Simulation summary

[PET-OMAD-S (machine-learned potential)] InGaAl2SbAs3 (space group Cm): volume per atom = 25.5 Å^3/atom
[PET-OMat-S+D3(BJ) (machine-learned potential)] N2S3O2 (space group C2/c), at 8 GPa: volume per atom = 12.6 Å^3/atom
[DFT-HSE06] MgSn2S3 (space group Immm): volume per atom = 22.5 Å^3/atom
[MACE-MPA-0 (machine-learned potential)] β-Al2TiO5 (space group Cmcm), +1.2% uniaxial strain along [010]: volume per atom = 10.6 Å^3/atom